Simulation summary

According to r2SCAN+rVV10, the added Ni atom (originally bonded to 4 Cl) carrying 1 py (py = pyridine) on (10-14) surface of NiCl2 with one extra NiCl2 unit (1.44 nm² surface cell) has a Bader charge of the Ni atom of 1.11 e, a total Bader charge of the ligands of 0.16 e, an outward displacement of the Ni atom of 0.65 Å, a length of the Ni atom's shortest bond to the surface of 2.20 Å and a number of the Ni atom's remaining bonds to the surface of 3.